DFT results

With DFT-r2SCAN, we obtain for Y3Pd20Ge6 (Fm-3m) (face: (3 1 0)) an average surface energy γ_avg of the Wulff particle of 1.26 J/m2, a flatness of the equilibrium crystal habit of 1, a crystal elongation from the Wulff construction of 1, a degree of sphericity of the equilibrium crystal habit of 0.92 and a formation energy of a 5-nanometer particle of -0.509 eV atom⁻¹.
Calculations on RhPtSb2 (P-3m1) with OFR2 yield a mean atomic volume of 20 A^3/atom.
Calculations on Ti5SiSb3 (P6_3/mcm) with DFT-PBEsol yield a net magnetic moment μ of 0.0 μ_B/atom.
With DFT-r2SCAN, we obtain for CsLiWO4 (Cc) an EST (electron) of 0.97 eV, a separation between the self-trapped electron level and the bottom of the conduction band of 2.61 eV and a W-centered electron polaron level depth of 2.61 eV.
Calculations on Ag3NbTe4 (P-43m) with r²SCAN+rVV10 yield a mean atomic volume of 32 A^3/atom.
With DFT-r2SCAN, we obtain for K2CaAu3As3 (P6_3/mmc) a ΔHf of -0.6 eV atom⁻¹.
With DFT-r2SCAN, we obtain for YInHfS4 (Cmcm) a mean atomic volume of 26 A^3/atom.
Calculations on Hf3N4 (R-3m) with DFT-r2SCAN yield a ΔHf of -1.8 eV atom⁻¹.